DFT (PBEsol) run on 2H-MoS₂, N_S, 2H polytype, lattice parameters from experiment, C3v defect in the 0 charge state finished: mean distance from N to 3 Mo neighbours (for the defect's N) = 2.003 Å